optB86b-vdW predicts that an antiparallel bilayer of ZrS2 on GaSe midway between AbbA BaC and AbbA CbA stacking (site letters run upward, cations lowercase and anions uppercase, layers constrained to equal in-plane lattice constants) (remark: not checked against measurements; sensitive to the choice of valence shells) has a ΔE_stack w.r.t. AbbA BaC of 5.84 meV per unit cell and a van der Waals gap (distance between facing atomic planes) of 3.189 Å.